Simulation summary

DFT-PBE predicts that BaSrZrMnO6 (space group Pmmm, orthorhombic) (remark: not the ground state) has a mean interatomic distance between barium and its 12 nearest neighbouring atoms of 2.870 angstrom.